{"formula": "isolated Al adatom on an unsupported GaTe monolayer", "xc": "HSE06", "remark": "the same atoms are lower as another defect; such sites, shapes and spins missed their lab check", "height of the Al atom above the sheet's outer atomic plane (charge 0) [Å]": 2.02, "Bader charge of the Al atom (charge 0) [e]": 0.54, "net spin moment (charge -1) [μB]": 0.0, "distance from the Al atom to its nearest neighbour, Te (charge -1) [Å]": 3.07, "height of the Al atom above the sheet's outer atomic plane (charge -1) [Å]": 2.09, "Bader charge of the Al atom (charge -1) [e]": 0.49}